First-principles data

ZnGeO3 in No. 38 / MACE-MPA-0 (machine-learned potential) / lowest optical phonon at the zone centre (negative if imaginary): 62.34 cm⁻¹
ordered Mg0.75Zn0.25Te in No. 121 / r2SCAN / lowest optical phonon at the zone centre (negative if imaginary): 58.05 cm⁻¹ / mean electronic relative permittivity: 5.545 / long-wavelength refractive index (mean over directions): 2.355 / birefringence (extraordinary less ordinary index): 0.002
Nb2HfTe6 in No. 162 / rVV10 / lowest optical phonon at the zone centre (negative if imaginary): 68.54 cm⁻¹
MgBe3S2Se2 in No. 160 / PBEsol / lowest optical phonon at the zone centre (negative if imaginary): 46.67 cm⁻¹ / mean electronic relative permittivity: 5.566 / long-wavelength refractive index (mean over directions): 2.359 / birefringence (extraordinary less ordinary index): 0.018
AlB2PAs2 in Imm2, at 5 GPa / r2SCAN / lowest optical phonon at the zone centre (negative if imaginary): 153.1 cm⁻¹ / mean lattice thermal conductivity at 300 K: 119.9 W/(m K) / mean lattice thermal conductivity at 300 K with a single isotope of each element: 121.1 W/(m K)
Sc2TiMnAu8 in I4/mmm / r2SCAN / lowest optical phonon at the zone centre (negative if imaginary): 47.35 cm⁻¹
CuAg2SbSe4 in No. 82 / PBEsol / lowest optical phonon at the zone centre (negative if imaginary): 21.26 cm⁻¹ / mean lattice thermal conductivity at 300 K: 0.611 W/(m K) / lattice thermal conductivity across the c axis at 300 K: 0.649 W/(m K) / lattice thermal conductivity along the c axis at 300 K: 0.536 W/(m K) / mean lattice thermal conductivity at 300 K with a single isotope of each element: 0.612 W/(m K)
CrB-type VB / r2SCAN / lowest optical phonon at the zone centre (negative if imaginary): 285.7 cm⁻¹